DFT results

Q: What does AMSET without the carriers' screening of phonons (r²SCAN's bands fitted to HSE06's, with spin-orbit coupling) give for AgZn2GaTe4 (space group I-42m)?
A: The p-type Seebeck coefficient S (10¹⁹ cm⁻³, 900 K, AMSET) is 412 uV/K, the polar optical phonon scattering rate of holes in the pure crystal at 900 K is 98.5 per ps and the relative contribution of polar optical phonons to hole scattering in the pure crystal at 900 K is 89 %.